Calculations on the initial uptake of (cyclopentadienyl)trimethoxohafnium with no inhibitor on bare cubic TaN(100), distorted versus amorphous SiO2 with 4.1 OH per nm² (precursor at 10 Pa) with transition-state theory on optB88-vdW//r2SCAN+rVV10 (no better than guessing on published processes) (remark: r2SCAN+rVV10 missed its lab check on sticking probabilities; first steps on ideal surfaces, not a film's selectivity; one patch of a glass that a learned potential made; the slab has a lower form; this approach missed its lab check on selectivity; uptake on TaN(100) may be too high) yield a decades of uptake selectivity, TaN(100) over SiO2, at 150 °C of 0.0, a decades of uptake selectivity, TaN(100) over SiO2, at 250 °C of 0.0 and a decades of uptake selectivity, TaN(100) over SiO2, at 350 °C of 0.1.